{"compound": "hydroxylated wurtzite ZnO(0001) (5.6 bridging OH/nm²)", "system": "Br atom (bonded to 2 Zn of the surface; accepting an H bond from O) of reacted HBr (split into Br (on Zn) and H (on O)), 0.92 nm⁻² coverage", "method": "r2SCAN ΔSCF on r2SCAN+rVV10 geometries", "remark": "its lab check passed, but had no case like this; the slab has an unscreened polarization field; the slab's own field lowers the top's lines by roughly 0.2 eV against the substrate's; other products may be lower", "core-level Br 3d5/2 binding energy (from the vacuum level of the adsorbate-free surface, calibrated to one measured line) [eV]": 72.31}
{"compound": "Cr(CO)6 adsorbed on the bare (0001) facet of Ru", "system": "undissociated, 0.99 molecules/nm²", "method": "r2SCAN+rVV10", "remark": "at best metastable, as a reacted form is lower in r2SCAN+rVV10", "net Bader charge on the adsorbate [e]": -1.62, "work function change on adsorption [eV]": 0.06}
{"compound": "loss of one H atom from adsorbed AlHI to the Al/Ni-terminated NiAl(110) surface, leaving AlI* and H*", "method": "rev-vdW-DF2", "remark": "this method missed its lab check", "activation barrier from the adsorbed reactant [eV]": 0.06}
{"compound": "elementary reaction Ti(CH3CH(CH2)CH3)F3* → TiF3* + CH3CH(CH2)CH3* on the Al termination of Al3Ti(110)", "method": "r2SCAN+rVV10//rev-vdW-DF2", "remark": "this method puts whole depositions too far uphill; may include the slab's own magnetism", "reaction energy (each species adsorbed separately) [eV]": 0.58}